Relaxed structures from a DFT study of Sc on Si's site at the C core of the 30° Shockley partial in SiC (F-43m)

They can include metastable forms and reference structures, such as a clean host or a free molecule. Learned potentials proposed many of the starting structures, and made any amorphous part.

The defect in the dipole's cell (C288ScSi287, charge -1), relaxed in r2SCAN:
576
Lattice="16.4965 -15.1155 0.7512 15.6266 15.1155 -0.6638 0 0 12.3218" pbc="T T T"
C 9.607 7.239 -0.284
C 13.217 4.705 -0.154
Si 20.339 5.344 -0.165
C 20.319 7.22 -0.167
Si 11.404 7.856 -0.197
Si 22.09 7.854 -0.219
C 11.423 9.751 -0.171
C 18.571 4.711 -0.125
Si 14.997 5.331 -0.128
C 14.984 7.22 -0.135
Si 16.764 7.847 -0.127
C 16.768 9.733 -0.098
Si 13.219 10.371 -0.107
Si 18.546 10.359 -0.113
C 18.562 12.244 -0.054
Si 11.638 0.269 0.032
C 13.267 12.262 -0.033
Si 15.067 12.897 -0.011
Si 20.633 -2.186 0.173
C 10.006 -0.461 0.226
C 22.519 -5.326 0.311
C 24.322 -2.756 0.33
Si 9.996 -2.281 0.261
Si 8.252 -4.827 0.391
Si 24.315 -4.677 0.381
C 8.273 -3.019 0.416
C 6.458 -5.403 0.467
Si 4.703 -2.232 0.568
Si 26.15 -2.172 0.653
C 4.688 -0.334 0.718
Si 3.021 0.324 0.773
C 31.679 -0.322 0.852
Si 29.927 0.316 0.901
C 3.225 2.215 0.921
C 26.304 -0.285 0.957
Si 5.055 2.818 0.977
Si 26.524 2.894 1.14
C 5.094 4.716 1.055
C 26.546 4.763 1.174
Si 6.899 5.331 1.178
Si 8.706 7.876 1.231
C 8.769 2.123 1.269
C 24.752 2.347 1.259
C 10.517 4.695 1.31
Si 22.994 5.385 1.291
C 22.983 7.249 1.303
C 7.321 -0.533 1.383
Si 10.548 2.791 1.351
Si 21.271 2.845 1.4
C 15.9 4.708 1.421
C 21.235 4.726 1.367
Si 12.306 5.326 1.368
Si 17.674 5.336 1.414
C 12.301 7.222 1.357
C 17.655 7.219 1.409
Si 14.089 7.847 1.402
Si 19.43 7.846 1.384
C 14.103 9.739 1.433
C 19.426 9.724 1.409
C 23.089 -0.307 1.488
Si 19.6 0.32 1.545
C 14.175 2.191 1.456
C 19.516 2.204 1.461
Si 15.944 2.821 1.463
Si 15.889 10.367 1.453
C 15.928 12.257 1.518
Si 17.714 12.894 1.511
C 12.541 -0.332 1.613
C 17.848 -0.318 1.575
Si 8.983 0.224 1.573
Si 14.281 0.304 1.573
Si 24.728 0.529 1.593
C 14.4 -12.904 1.697
Si 16.184 -12.273 1.676
C 16.231 -10.383 1.732
Si 18.018 -9.755 1.741
Si 16.221 -4.72 1.734
C 16.177 -2.836 1.681
Si 12.61 -2.218 1.706
Si 17.943 -2.203 1.677
Si 12.692 -9.74 1.783
C 12.693 -7.862 1.801
C 18.032 -7.864 1.762
Si 14.466 -7.234 1.766
Si 19.82 -7.237 1.794
C 14.449 -5.352 1.752
C 19.812 -5.345 1.775
Si 10.895 -4.754 1.831
Si 21.597 -4.708 1.822
C 10.869 -2.894 1.803
C 21.557 -2.819 1.758
Si 23.334 -2.156 1.781
C 23.411 -7.873 1.911
Si 9.138 -7.256 1.908
C 9.129 -5.398 1.929
Si 7.352 -2.326 1.901
C 25.219 -5.326 1.958
Si 5.572 -4.771 2.022
Si 27.025 -4.726 2.109
C 5.578 -2.905 2.059
C 27.065 -2.832 2.188
Si 5.767 0.258 2.173
Si 28.883 -2.216 2.266
C 2.166 -0.327 2.303
Si 0.429 0.315 2.341
C 29.028 -0.322 2.421
Si 27.296 0.324 2.507
C 5.974 2.149 2.51
C 27.377 2.224 2.65
Si 7.809 2.73 2.746
C 7.808 4.661 2.746
Si 25.662 5.382 2.739
Si 23.891 2.947 2.828
C 23.877 4.797 2.82
Si 9.602 5.314 2.823
C 9.605 7.228 2.797
C 11.476 2.176 2.943
C 22.164 2.225 2.941
C 13.216 4.703 2.927
Si 20.342 5.348 2.915
C 14.985 7.221 2.946
C 20.323 7.227 2.913
Si 11.4 7.851 2.884
Si 22.095 7.864 2.86
C 11.418 9.75 2.91
Si 22.224 0.334 3.038
C 16.856 2.197 3.015
Si 13.258 2.812 2.974
Si 18.617 2.831 2.995
C 18.573 4.714 2.954
Si 14.998 5.331 2.953
Si 16.766 7.849 2.954
C 16.775 9.737 2.982
Si 13.214 10.369 2.975
Si 18.556 10.365 2.966
C 18.593 12.255 3.022
C 15.202 -0.323 3.118
C 20.488 -0.308 3.113
Si 11.582 0.289 3.116
Si 16.949 0.311 3.101
C 13.257 12.262 3.051
Si 15.054 12.896 3.073
C 17.052 -12.904 3.207
Si 18.85 -12.273 3.218
C 13.52 -2.848 3.243
C 18.857 -2.831 3.242
Si 15.276 -2.208 3.21
C 9.792 -0.355 3.221
Si 13.529 -12.268 3.256
C 13.568 -10.38 3.307
C 18.902 -10.381 3.284
Si 15.347 -9.751 3.282
Si 20.7 -9.762 3.334
C 15.356 -7.864 3.302
C 20.719 -7.862 3.349
Si 17.137 -7.235 3.299
C 17.123 -5.348 3.283
Si 13.556 -4.729 3.295
Si 18.902 -4.718 3.298
Si 9.951 -2.232 3.322
Si 20.629 -2.191 3.258
C 10.035 -7.874 3.421
Si 11.807 -7.245 3.358
Si 22.514 -7.232 3.422
C 11.795 -5.376 3.352
C 22.52 -5.322 3.391
C 24.33 -2.746 3.406
C 6.456 -5.381 3.547
Si 8.224 -4.748 3.473
Si 24.317 -4.674 3.46
C 8.187 -2.843 3.49
Si 4.76 -2.246 3.645
Si 26.179 -2.185 3.73
C 4.914 -0.352 3.756
Si 3.13 0.303 3.829
C 31.646 -0.324 3.944
C 26.419 -0.317 4.05
Si 29.902 0.317 3.995
Si 24.774 0.528 3.957
C 3.252 2.2 3.993
Si 5.069 2.811 4.049
C 5.1 4.712 4.125
Si 26.538 2.9 4.227
Si 6.905 5.318 4.248
C 24.781 2.341 4.345
C 26.552 4.767 4.257
Si 8.706 7.874 4.309
C 8.745 2.125 4.386
Si 10.548 2.79 4.448
C 10.514 4.692 4.394
C 21.235 4.729 4.447
Si 22.993 5.39 4.378
C 12.301 7.221 4.438
C 22.984 7.255 4.383
C 14.184 2.193 4.535
C 19.514 2.206 4.541
Si 15.952 2.823 4.543
Si 21.268 2.848 4.483
C 15.904 4.71 4.5
Si 12.307 5.326 4.451
Si 17.677 5.338 4.494
C 17.657 7.222 4.489
Si 14.09 7.848 4.482
Si 19.432 7.849 4.465
C 14.105 9.739 4.512
C 19.429 9.727 4.492
Si 15.892 10.368 4.531
C 12.544 -0.334 4.648
C 23.197 -0.271 4.594
Si 14.29 0.305 4.63
Si 19.593 0.322 4.635
C 15.933 12.258 4.592
Si 17.721 12.895 4.583
C 17.846 -0.318 4.659
C 14.391 -12.903 4.779
Si 16.177 -12.271 4.758
C 16.227 -10.381 4.814
Si 18.014 -9.75 4.823
C 18.031 -7.859 4.843
Si 14.469 -7.234 4.849
C 14.453 -5.353 4.835
Si 16.223 -4.721 4.817
C 10.866 -2.869 4.841
C 16.179 -2.837 4.764
C 21.573 -2.804 4.837
Si 12.616 -2.217 4.768
Si 17.943 -2.202 4.759
Si 8.932 0.256 4.801
Si 12.696 -9.74 4.866
C 12.697 -7.865 4.885
Si 19.82 -7.232 4.875
C 19.815 -5.338 4.855
Si 10.896 -4.746 4.89
Si 21.602 -4.698 4.901
Si 23.362 -2.137 4.868
C 23.413 -7.882 4.984
Si 9.139 -7.253 4.97
C 9.131 -5.391 4.973
C 25.217 -5.327 5.038
Si 5.575 -4.769 5.113
Si 7.342 -2.3 5.125
Si 27.023 -4.727 5.194
C 5.578 -2.903 5.168
C 27.059 -2.834 5.282
C 2.192 -0.324 5.343
Si 28.876 -2.211 5.355
Si 0.445 0.315 5.396
Si 5.716 0.291 5.387
C 29.003 -0.316 5.526
Si 27.249 0.336 5.609
C 5.952 2.181 5.602
C 7.34 -0.487 5.681
C 27.377 2.229 5.737
Si 7.801 2.762 5.848
C 7.803 4.682 5.825
Si 25.657 5.388 5.819
Si 23.896 2.907 5.897
C 23.881 4.778 5.895
Si 9.602 5.324 5.905
C 9.606 7.234 5.876
Si 22.095 7.862 5.941
C 11.503 2.186 6.021
C 22.161 2.227 6.016
C 13.224 4.711 6.008
C 18.574 4.715 6.035
Si 15.003 5.337 6.033
Si 20.342 5.348 5.996
C 14.988 7.224 6.026
C 20.324 7.226 5.994
Si 11.403 7.854 5.965
Si 16.768 7.851 6.034
C 11.423 9.75 5.989
Si 18.551 10.363 6.047
Si 22.258 0.346 6.102
C 16.858 2.198 6.097
Si 13.273 2.823 6.054
Si 18.619 2.832 6.076
C 16.773 9.737 6.062
Si 13.219 10.37 6.054
C 18.571 12.248 6.103
C 13.267 12.262 6.128
C 9.982 -0.362 6.227
C 15.194 -0.321 6.192
C 20.505 -0.301 6.178
Si 11.677 0.296 6.178
Si 16.945 0.312 6.18
Si 15.067 12.897 6.151
C 17.058 -12.904 6.281
Si 13.527 -12.268 6.342
Si 18.857 -12.274 6.292
C 13.513 -2.843 6.318
C 18.86 -2.828 6.321
Si 15.272 -2.206 6.288
Si 20.633 -2.184 6.334
C 13.569 -10.38 6.39
C 18.904 -10.382 6.357
Si 15.347 -9.751 6.366
Si 20.701 -9.763 6.408
C 15.358 -7.864 6.384
C 20.72 -7.863 6.426
Si 11.803 -7.238 6.435
Si 17.138 -7.234 6.381
C 11.787 -5.365 6.424
C 17.125 -5.347 6.365
Si 13.553 -4.725 6.373
Si 18.904 -4.716 6.379
Si 10.001 -2.251 6.391
C 10.026 -7.855 6.502
Si 22.513 -7.23 6.495
C 22.517 -5.323 6.467
Si 8.258 -4.81 6.544
Si 24.313 -4.676 6.54
C 8.28 -2.99 6.546
C 24.321 -2.755 6.49
C 6.467 -5.391 6.626
Si 4.712 -2.231 6.727
Si 26.149 -2.172 6.813
C 4.738 -0.334 6.845
Si 3.05 0.32 6.921
C 31.681 -0.322 7.017
C 26.303 -0.285 7.119
Si 29.928 0.316 7.065
C 3.234 2.214 7.077
Si 5.059 2.828 7.134
C 5.095 4.724 7.208
Si 26.524 2.894 7.302
C 26.546 4.764 7.336
Si 6.899 5.347 7.322
C 7.381 -0.489 7.428
C 8.785 2.161 7.438
C 24.752 2.348 7.42
Si 8.706 7.883 7.388
Si 10.566 2.814 7.52
C 10.526 4.711 7.471
C 21.237 4.73 7.528
Si 12.314 5.336 7.531
Si 22.996 5.39 7.452
C 12.305 7.229 7.519
C 22.986 7.256 7.464
Si 19.435 7.853 7.545
C 23.088 -0.306 7.65
C 14.189 2.198 7.618
C 19.517 2.207 7.622
Si 15.954 2.827 7.625
Si 21.272 2.848 7.562
C 15.907 4.713 7.581
Si 17.679 5.341 7.575
C 17.66 7.225 7.57
Si 14.093 7.852 7.563
C 14.107 9.743 7.594
C 19.434 9.733 7.569
Si 15.894 10.37 7.613
C 12.569 -0.325 7.74
C 17.849 -0.316 7.737
Si 9.039 0.271 7.693
Si 14.3 0.31 7.72
Si 19.602 0.322 7.707
C 15.934 12.26 7.678
Si 17.723 12.895 7.671
Si 16.184 -12.273 7.838
C 16.178 -2.834 7.843
Si 17.944 -2.201 7.839
Si 24.728 0.53 7.754
C 14.401 -12.904 7.859
C 16.231 -10.383 7.895
Si 18.018 -9.754 7.904
Si 12.692 -9.739 7.945
C 18.033 -7.863 7.924
Si 14.467 -7.233 7.928
C 14.451 -5.35 7.913
C 19.812 -5.343 7.936
Si 16.222 -4.719 7.896
C 10.877 -2.879 7.929
C 21.557 -2.818 7.919
Si 12.621 -2.211 7.855
Si 23.334 -2.155 7.942
C 12.694 -7.862 7.963
Si 19.82 -7.236 7.955
Si 10.899 -4.742 7.977
Si 21.597 -4.707 7.982
Si 7.369 -2.285 8.026
C 23.409 -7.862 8.058
Si 9.137 -7.241 8.07
C 9.127 -5.372 8.089
C 25.22 -5.321 8.117
Si 5.582 -4.758 8.182
C 5.597 -2.888 8.214
Si 27.026 -4.723 8.269
C 27.066 -2.83 8.348
Si 5.811 0.287 8.293
Si 28.884 -2.215 8.427
C 2.193 -0.325 8.455
Si 0.445 0.315 8.499
C 29.029 -0.322 8.582
Si 27.297 0.324 8.668
C 5.989 2.172 8.66
C 27.378 2.224 8.811
Si 7.822 2.811 8.897
C 7.798 4.723 8.875
Si 25.662 5.387 8.898
Si 23.891 2.949 8.989
C 23.878 4.8 8.98
Si 9.604 5.338 8.98
C 9.609 7.246 8.955
Si 11.405 7.861 9.045
Si 22.099 7.872 9.02
C 11.491 2.195 9.097
C 22.164 2.226 9.102
Si 13.265 2.822 9.135
C 13.224 4.713 9.088
C 18.575 4.716 9.115
Si 15.003 5.337 9.113
Si 20.344 5.351 9.076
C 14.989 7.226 9.106
C 20.326 7.232 9.074
Si 16.77 7.852 9.115
C 16.778 9.741 9.142
C 11.422 9.757 9.07
Si 13.218 10.374 9.136
Si 18.56 10.368 9.128
C 9.924 -0.38 9.187
Si 11.614 0.299 9.241
Si 22.224 0.334 9.2
C 16.858 2.199 9.178
Si 18.618 2.832 9.157
C 13.26 12.265 9.211
C 18.601 12.259 9.182
Si 15.059 12.898 9.232
C 15.197 -0.32 9.279
C 20.488 -0.308 9.275
Si 16.946 0.312 9.264
C 17.058 -12.904 9.367
Si 13.529 -12.267 9.418
Si 18.857 -12.275 9.378
C 18.906 -10.382 9.444
Si 15.348 -9.75 9.444
C 17.123 -5.347 9.445
C 13.517 -2.843 9.401
C 18.856 -2.831 9.404
Si 15.273 -2.205 9.371
Si 20.629 -2.191 9.42
C 13.569 -10.378 9.469
Si 20.704 -9.76 9.493
C 15.357 -7.863 9.464
C 20.721 -7.86 9.509
Si 11.806 -7.237 9.516
Si 17.137 -7.234 9.461
C 11.791 -5.365 9.506
Si 13.555 -4.723 9.454
Si 18.903 -4.718 9.46
Si 9.974 -2.2 9.453
C 10.034 -7.866 9.579
Si 22.516 -7.229 9.579
C 22.521 -5.32 9.55
Si 8.222 -4.71 9.638
Si 24.318 -4.672 9.62
C 24.331 -2.744 9.567
C 6.461 -5.37 9.707
C 8.185 -2.77 9.653
Si 4.776 -2.247 9.804
Si 26.179 -2.183 9.891
C 4.965 -0.351 9.907
Si 3.157 0.303 9.987
C 31.654 -0.323 10.099
Si 24.774 0.528 10.118
C 26.419 -0.316 10.21
Si 29.907 0.317 10.154
C 3.259 2.199 10.152
Si 5.075 2.81 10.208
C 5.104 4.714 10.285
Si 26.538 2.902 10.386
C 26.552 4.769 10.416
Si 6.906 5.336 10.403
C 8.717 2.34 10.468
C 24.781 2.342 10.505
Si 22.993 5.392 10.539
C 22.983 7.256 10.544
Si 8.708 7.881 10.47
Si 10.526 2.822 10.582
Si 21.267 2.848 10.645
C 10.53 4.725 10.551
C 21.234 4.729 10.608
Si 12.312 5.34 10.61
C 12.307 7.233 10.598
Si 19.428 7.844 10.627
Si 14.093 7.853 10.643
C 14.18 2.192 10.696
C 19.513 2.206 10.703
Si 15.947 2.822 10.705
C 15.902 4.708 10.662
Si 17.675 5.336 10.656
C 17.655 7.218 10.65
C 14.108 9.743 10.672
C 19.421 9.718 10.654
Si 15.894 10.37 10.692
Si 17.724 12.896 10.743
C 12.531 -0.332 10.813
C 17.84 -0.318 10.822
C 23.197 -0.271 10.755
Si 14.277 0.304 10.796
Si 19.589 0.321 10.797
C 15.935 12.26 10.752
C 14.394 -12.903 10.939
Si 16.18 -12.271 10.918
C 16.174 -2.835 10.926
Si 12.606 -2.214 10.93
Si 17.94 -2.202 10.921
Sc 8.822 0.242 10.91
C 16.23 -10.381 10.975
Si 18.018 -9.751 10.983
Si 12.695 -9.736 11.026
C 12.695 -7.859 11.045
C 18.033 -7.86 11.004
Si 14.467 -7.231 11.009
Si 19.822 -7.233 11.037
C 14.449 -5.349 10.996
C 19.816 -5.339 11.017
Si 10.892 -4.736 11.048
Si 16.22 -4.719 10.978
C 10.859 -2.865 10.997
C 21.574 -2.805 10.999
Si 23.363 -2.137 11.03
C 23.413 -7.869 11.145
Si 9.136 -7.246 11.127
C 9.126 -5.381 11.132
Si 21.604 -4.7 11.063
C 25.218 -5.322 11.199
Si 5.566 -4.781 11.274
C 5.556 -2.931 11.327
Si 27.024 -4.724 11.355
C 27.061 -2.831 11.442
Si 7.307 -2.301 11.355
Si 28.877 -2.209 11.515
C 2.198 -0.323 11.497
Si 0.448 0.315 11.552
Si 5.699 0.278 11.598
C 29.004 -0.315 11.684
Si 27.25 0.337 11.768
C 5.943 2.182 11.765
C 27.377 2.229 11.896
Si 7.79 2.793 11.976
C 7.795 4.707 11.998
Si 25.657 5.387 11.977
C 7.196 -0.594 12.079
Si 23.896 2.907 12.057
C 23.881 4.777 12.055
Si 9.602 5.329 12.063
C 11.473 2.17 12.171
C 22.161 2.226 12.177
Si 13.252 2.811 12.209
Si 18.614 2.829 12.238
C 20.504 -0.302 12.339
Si 16.934 0.309 12.345
Si 22.258 0.345 12.262
C 16.852 2.195 12.259
C 17.06 -12.904 12.44
C 15.178 -0.322 12.362
Si 13.528 -12.267 12.501
Si 18.859 -12.275 12.451
C 13.569 -10.379 12.549
C 18.907 -10.383 12.518
Si 15.348 -9.75 12.525
C 15.358 -7.863 12.544
Si 17.138 -7.234 12.541
C 17.124 -5.347 12.525
Si 13.547 -4.722 12.535
Si 18.904 -4.717 12.539
C 13.504 -2.841 12.484
C 18.859 -2.83 12.482
Si 15.264 -2.206 12.452
Si 20.706 -9.767 12.571
C 20.722 -7.866 12.589
Si 11.8 -7.234 12.595
C 11.78 -5.36 12.588
C 10.024 -7.857 12.658
Si 22.515 -7.235 12.662
